Calculations on a 2D form of MgNSe₃ (R-3) (1L) with PBE+D3(BJ) yield an ionization potential of 5.4 eV.

With r2SCAN, we obtain for a 2D form of BiSbSeTe₂ (C2/m) (3-layer) an ionization potential of 4.9 eV.